Computed values

Formula, System, Method, Remark, Shortest bond length Mo-Mo [Å], Longest bond length Mo-Mo [Å], Bond length Mo-Si (to the adsorbate) [Å]
bare Mo(110), "surface Mo atom (bonded to 10 Mo, and to Si of the adsorbate; 0.1 Å above the adsorbate-free surface's top heavy atom; one of 3 alike) beside intact adsorbed SiH2, coverage 0.89 per nm²", r²SCAN+rVV10, "at best metastable, as a reacted form is lower", 2.70, 3.17, 2.79